DFT results

Mn4LaCaAs4 (P4/mmm, no. 123) was studied in DFT (r2SCAN), where its heat of formation equals -0.78 eV/atom.
Within DFT-PBEsol, iron digermanide (P42/mnm, no. 136) is found to have a frequency of the lowest Γ-point optical mode (negative values denote imaginary frequencies) of 72.93 1/cm.
Pd2Co3Ni2 (C2/m, no. 12) was studied in PBEsol+DMFT, where its largest long-lived d-shell local moment in the paramagnetic state equals 1.594 Bohr magnetons, its largest instantaneous d-shell magnetic moment equals 1.873 Bohr magnetons and its quasiparticle mass enhancement equals 3.960.
OsCoBa2O6 (Fm-3m, no. 225) was studied in DFT-PBEsol (remark: not the ground state), where its average DOS within approximately ±0.2 eV of the Fermi level equals 0.822 states/eV per atom, its degree of spin polarisation around EF equals 22.28 %, its shear modulus (VRH average) equals 58.56 GPa, its VRH Young's modulus equals 155.6 GPa, its maximum spin magnetic moment on a single atom equals 2.547 Bohr magnetons and its ν (Hill average) equals 0.329.